1. AlBNP [P6̄m2]: HSE06@PBE calculated direct gap Eg,dir 1.587 eV